DFT results

inverse spinel dizinc stannate [Imma] by DFT-r2SCAN → formation energy -1.7 eV/atom
Sc3InSe6 [R3] by r2SCAN0 → formation energy -1.7 eV/atom
Ag2In2TeS3(001) [C2] by r2SCAN+rVV10 → surface energy 0.5 J/m2
Ca2YNbO6 [P21/c] by r2SCANh → net magnetic moment 0.0 μB/atom
NaHf3S6(001) [C2/m] by r2SCAN+rVV10 → work function 2.8 eV
CaNi(CO3)2 [R-3] by r2SCAN+U → formation energy -2.0 eV/atom
CoInF6 [R-3] by DFT-r2SCAN → shear modulus 29 GPa, Young's modulus 65 GPa
Li2BeSiS4(010) [Pc] by DFT-r2SCAN → ionization energy 6.4 eV
sodium orthostannate [P-1] by DFT-HSE06 → computed band gap 3.8 eV
barium metatantalate [Pbam] by DFT-r2SCAN → lattice thermal conductivity along a at 300 K by the Boltzmann equation in r2SCAN 2.81 W/(m K), lattice thermal conductivity along b at 300 K by the Boltzmann equation in r2SCAN 2.22 W/(m K), lattice thermal conductivity along c at 300 K by the Boltzmann equation in r2SCAN 9.11 W/(m K), free path beyond which half of the heat is carried at 300 K by the Boltzmann equation in r2SCAN 8.2 nm, mean lattice thermal conductivity with one isotope of each element at 300 K by the Boltzmann equation in r2SCAN 4.73 W/(m K), share of the heat-carrying phonons' scattering that is by four-phonon collisions at 300 K by the Boltzmann equation in r2SCAN 5.9 %
KGe2V3O9 [P63/mmc] by r2SCAN+U → density 3.90 g/cm³, energy above competing phases -12 meV/atom
Co [Fm-3m] by DFT-r2SCAN → density 9.04 g/cm³, energy above competing phases 9 meV/atom, cohesive energy 4.70 eV/atom, states at Fermi level 0.61 per eV per atom; vs experiment: density 8.8 g/cm³ (fcc, 298 K), cohesive energy 440 kJ/mol (fcc, heat of atomization at 298 K)